First-principles data

crystal & case & functional & remark & result \\
\hline
O vacancy decorated with NH near the interface of amorphous Al$_2$O$_3$ on amorphous In$_3$GaZn$_2$O$_8$ & in the amorphous In$_3$GaZn$_2$O$_8$, 0.4 Å away from interface 1 & hybrid DFT (HSE06) & one site in one model & net spin moment (charge state +4) 0.00 μB \\
an O vacancy with added NH near the interface of amorphous Al2O3 on amorphous InGa3Zn2O8 & 0.7 Å into the amorphous Al2O3 from interface 1 & hybrid DFT (HSE06) & one site in one model & net spin moment (charge state +2) 0.00 μB \\
Si dangling bond (backed by three N) with added Br near the interface of SiO2 on Si3N4 & in the amorphous Si$_3$N$_4$, 2.0 Å away from interface 1 & hybrid DFT (HSE06) & one site in one model & net spin moment (charge state 0) 0.00 μB; length of the Br atom's shortest bond, to Si (charge state 0) 2.204 Å; intrinsic atomic orbital (IAO) charge of the Br atom (charge state 0) -0.19 e \\
Sb on Sn's site beside a vacancy of S in free-standing monolayer 1T-SnS2 & - & hybrid DFT (HSE06) & such sites, shapes and spins missed their lab check & net spin moment (charge +2) 1 μB; distance from the Sb atom to its nearest neighbour, S (charge +2) 2.41 Å; Bader charge of the Sb atom (charge +2) 1.44 e; net spin moment (charge +1) 0.0 μB; distance from the Sb atom to its nearest neighbour, S (charge +1) 2.48 Å; Bader charge of the Sb atom (charge +1) 1.28 e \\
V_O near an interface of Hf$_{0.5}$Zr$_{0.5}$O$_2$/SiO$_2$/Si(001) & 2.6 Å into the amorphous SiO2 from interface 3, the second interface of SiO2 with Hf0.5Zr0.5O2, at a site bonded to 1 Hf + 1 Si & hybrid DFT (HSE06) & one site in one model & net spin moment (charge state +1) 1 μB; shortest distance across the vacancy, Si-Hf (charge state +1) 3.88 Å; largest Hirshfeld spin of one atom, on Si (charge state +1) 0.55 μB \\
oxygen-vacancy–hydrogen complex near the interface of an amorphous HfO$_2$ film on amorphous In$_3$GaZn$_2$O$_8$ & in the amorphous HfO$_2$, 2.0 Å away from interface 1 & hybrid DFT (HSE06) & one site in one model; the passivant doesn't stay bonded at the defect; its depth differs with its charge & net spin moment (charge state +3) 0.00 μB; length of the H atom's shortest bond, to O (charge state +3) 0.973 Å; intrinsic atomic orbital (IAO) charge of the H atom (charge state +3) 0.36 e \\
an O vacancy with added NH near the interface of amorphous SiO2 on amorphous InGaZnO4 & 6.4 Å into the amorphous InGaZnO4 from interface 1 & hybrid DFT (HSE06) & one site in one model; the passivant doesn't stay bonded at the defect & net spin moment (charge state +2) 0.00 μB \\
near-interface H_i at the GaN(0001)/pseudomorphic Al$_{0.25}$Ga$_{0.75}$N interface & 2.5 Å into the Al0.25Ga0.75N from interface 1, the Ga face, (0001), of GaN against Al0.25Ga0.75N, bonded to 1 N at charge +1, bonded to 3 Ga at charge -1 & hybrid DFT (HSE06) & one site in one model & net spin moment (charge state +1) 0.00 μB; length of the H atom's shortest bond, to N (charge state +1) 1.006 Å; intrinsic atomic orbital (IAO) charge of the H atom (charge state +1) 0.25 e \\
O vacancy decorated with NH near the interface of amorphous HfO$_2$ on amorphous InGa$_3$Zn$_2$O$_8$ & in the amorphous InGa$_3$Zn$_2$O$_8$, 0.7 Å away from interface 1 & hybrid DFT (HSE06) & one site in one model; the passivant doesn't stay bonded at the defect & net spin moment (charge state +3) 1 μB; largest Hirshfeld spin of one atom, on N (charge state +3) 0.63 μB \\
a regular Si-Si bond with added H and OH near the interface of nitrided SiO2 on Si(001) & 1.2 Å into the Si from interface 1 & hybrid DFT (HSE06) & one site in one model; its rebonding leaves an atom further out short of a bond; the defect moves or rebonds away from this site & net spin moment (charge state -2) 0.00 μB \\
substitutional indium (In_Hf) near the interface in an amorphous HfO$_2$-on-InGaZn$_4$O$_7$ stack, both layers amorphous & d = 1.1 Å from interface 1 into a-HfO$_2$, local coordination 7 × O & hybrid DFT (HSE06) & one site in one model & net spin moment (charge state 0) 1 μB; length of the In atom's shortest bond, to O (charge state 0) 2.032 Å; intrinsic atomic orbital (IAO) charge of the In atom (charge state 0) 1.16 e; largest Hirshfeld spin of one atom, on O (charge state 0) 0.81 μB \\
Si dangling bond back-bonded to two N and one O near the Si$_2$N$_2$O/Si(001) interface & in the amorphous Si$_2$N$_2$O, 3.4 Å away from interface 2 & hybrid DFT (HSE06) & one site in one model & net spin moment (charge state +1) 0.00 μB; length of the Si atom's shortest bond, to N (charge state +1) 1.644 Å; intrinsic atomic orbital (IAO) charge of the Si atom (charge state +1) 1.61 e \\
one Cl atom on free-standing monolayer h-BN with a divacancy & at the point of landing & RPBE-D3(0) on r²SCAN+rVV10 geometries & bonds of the sheet break open & net spin moment 1 μB \\
Si vacancy near the interface of SiO2 on the polar faces of 4H-SiC (model 4) & SiC side of interface 2 between C-face 4H-SiC(000-1) and SiO$_2$, depth 3.8 Å, site with bonds to 4 C & hybrid DFT (HSE06) & one site in one model; the defect moves or rebonds away from this site & net spin moment (charge state 0) 2 μB; shortest distance across the vacancy, C-C (charge state 0) 1.56 Å; largest Hirshfeld spin of one atom, on C (charge state 0) 0.48 μB \\
free-standing monolayer h-BN with a divacancy & in a periodic sheet of 70 atoms & r²SCAN+rVV10 & - & net spin moment 0.00 μB; radius of the widest straight channel through the sheet (to the nuclei) 1.80 Å; out-of-plane buckling 0.03 Å; largest displacement of an atom as the defect relaxes 0.34 Å \\
P replacing one Se atom in isolated 1L pentagonal PdSe$_2$ & - & hybrid DFT (HSE06) & such sites, shapes and spins missed their lab check & net spin moment (charge +1) 0.0 μB; distance from the P atom to its nearest neighbour, Se (charge +1) 2.14 Å; Bader charge of the P atom (charge +1) 0.40 e; net spin moment (charge 0) 1 μB; distance from the P atom to its nearest neighbour, Se (charge 0) 2.23 Å; Bader charge of the P atom (charge 0) 0.21 e \\
Si dangling bond (Si_2O≡Si•) near the interface of the HfO$_2$/SiO$_2$ stack with Si(001) (model 2) & in the silicon layer, 0.6 Å away from interface 4 with SiO$_2$, bottom (001) face & hybrid DFT (HSE06) & one site in one model & net spin moment (charge state 0) 1 μB; length of the Si atom's shortest bond, to O (charge state 0) 1.645 Å; intrinsic atomic orbital (IAO) charge of the Si atom (charge state 0) 0.54 e; largest Hirshfeld spin of one atom, on Si (charge state 0) 0.59 μB \\
oxygen-vacancy–nitrogen complex near the interface of an amorphous Al$_2$O$_3$ film on amorphous InGaZnO$_4$ & in the amorphous InGaZnO$_4$, 6.4 Å away from interface 1 & hybrid DFT (HSE06) & one site in one model; the passivant doesn't stay bonded at the defect & net spin moment (charge state +4) 1 μB; length of the N atom's shortest bond, to O (charge state +4) 1.133 Å; intrinsic atomic orbital (IAO) charge of the N atom (charge state +4) 0.12 e; largest Hirshfeld spin of one atom, on N (charge state +4) 0.52 μB \\
a vacancy of Si in free-standing monolayer WSi2N4 & - & hybrid DFT (HSE06) & the spin is unsure; a carrier spreads over the cell; such sites, shapes and spins missed their lab check & net spin moment (charge 0) 2 μB \\
O vacancy near the interface of the (001) face of monoclinic HfO$_2$ on amorphous SiO$_2$ & 3.4 Å into monoclinic HfO$_2$ from interface 1, site bonded to 3 Hf & hybrid DFT (HSE06) & one site in one model & net spin moment (charge state +1) 1 μB; shortest distance across the vacancy, Hf-Hf (charge state +1) 3.47 Å; largest Hirshfeld spin of one atom, on Hf (charge state +1) 0.27 μB \\
substitutional Sc on the Mo site in freestanding 2H-MoTe$_2$ monolayer & - & hybrid DFT (HSE06) & may be a broken-symmetry spin state; such sites, shapes and spins missed their lab check & net spin moment (charge -2) 1 μB \\
one Br atom on free-standing monolayer h-BN with a divacancy & translocation transition state & RPBE-D3(0) on r²SCAN+rVV10 geometries & bonds of the sheet break open & net spin moment 1 μB \\
S on W's site in free-standing monolayer 2H-WS2 & - & hybrid DFT (HSE06) & such sites, shapes and spins missed their lab check & net spin moment (charge +1) 1 μB; net spin moment (charge 0) 0.0 μB; net spin moment (charge -1) 1 μB; net spin moment (charge -2) 0.0 μB \\
oxygen vacancy near the Al$_2$O$_3$/Si(001) interface & 3.8 Å into amorphous Al$_2$O$_3$ from interface 2, the lower (001) face of Si against Al$_2$O$_3$, site bonded to 3 Al & hybrid DFT (HSE06) & one site in one model & net spin moment (charge state 0) 0.00 μB; shortest distance across the vacancy, Al-Al (charge state 0) 2.66 Å \\
O-vacancy defect near the Al$_2$O$_3$–In$_{0.5}$Ga$_{0.5}$As(001) (cation-terminated) interface & 4.5 Å into the amorphous Al2O3 from interface 2, the lower cation-terminated (001) face of In0.5Ga0.5As against Al2O3, at a site bonded to 3 Al & hybrid DFT (HSE06) & one site in one model & net spin moment (charge state +1) 1 μB; shortest distance across the vacancy, Al-Al (charge state +1) 3.10 Å; largest Hirshfeld spin of one atom, on Al (charge state +1) 0.29 μB \\
an O vacancy with added N near the interface of amorphous HfO2 on amorphous In2O3 & 0.0 Å into the amorphous HfO2 from interface 1 & hybrid DFT (HSE06) & one site in one model & net spin moment (charge state +2) 1 μB; length of the N atom's shortest bond, to O (charge state +2) 1.342 Å; intrinsic atomic orbital (IAO) charge of the N atom (charge state +2) -0.30 e; largest Hirshfeld spin of one atom, on N (charge state +2) 0.55 μB \\
Si-rich a-SiN:H (13% H) containing one added Cu atom & defect charge 0, ensemble average over cells & DFT (r2SCAN) & the glass is a bond-switching model & net spin moment (at the transition state of migration) 1 μB; distance from Cu to its nearest atom (at the transition state of migration) 2.03 Å; strain energy of the glass (at the transition state of migration) 0.32 eV \\
an O vacancy near the interface of amorphous HfO2 on monolayer WSe2 & 3.5 Å into the amorphous HfO2 from interface 2, at a site bonded to 4 Hf & HSE06+D3(BJ) & one site in one model & net spin moment (charge state +2) 0.00 μB; shortest distance across the vacancy, Hf-Hf (charge state +2) 3.33 Å \\
a Si dangling bond (backed by two Ge and one Si) with N in place of the Si near the interface of HfO2/SiO2 on Si0.75Ge0.25(001) strained to Si & 0.6 Å into the Si0.75Ge0.25 from interface 4, the lower (001) face of Si0.75Ge0.25 against SiO2 & hybrid DFT (HSE06) & one site in one model & net spin moment (charge state 0) 0.00 μB; length of the N atom's shortest bond, to Si (charge state 0) 1.781 Å; intrinsic atomic orbital (IAO) charge of the N atom (charge state 0) -0.91 e \\
oxygen vacancy (V_O) close to the interface between amorphous HfO$_2$ and amorphous Al$_2$O$_3$ & d = 3.0 Å from interface 2 into a-HfO$_2$, local coordination 2 × Hf & hybrid DFT (HSE06) & one site in one model & net spin moment (charge state +1) 1 μB; shortest distance across the vacancy, Hf-Hf (charge state +1) 4.03 Å; largest Hirshfeld spin of one atom, on Hf (charge state +1) 0.46 μB \\
H_i near the SiO$_2$/GaN(1-100) interface & 5.7 Å into the GaN from interface 1, bonded to 1 Ga + 1 N at charge +1, bonded to 3 Ga at charge -1 & hybrid DFT (HSE06) & one site in one model; the H stays a proton, with its electrons on the stack's own atoms & net spin moment (charge state 0) 1 μB; length of the H atom's shortest bond, to N (charge state 0) 1.042 Å; intrinsic atomic orbital (IAO) charge of the H atom (charge state 0) 0.20 e; largest Hirshfeld spin of one atom, on Ga (charge state 0) 0.30 μB \\
oxygen-vacancy–hydrogen complex near the interface of an amorphous Al$_2$O$_3$ film on amorphous InGaZn$_4$O$_7$ & in the amorphous InGaZn$_4$O$_7$, 2.2 Å away from interface 1 & hybrid DFT (HSE06) & one site in one model; the passivant doesn't stay bonded at the defect & net spin moment (charge state +1) 0.00 μB; length of the H atom's shortest bond, to O (charge state +1) 0.983 Å; intrinsic atomic orbital (IAO) charge of the H atom (charge state +1) 0.35 e \\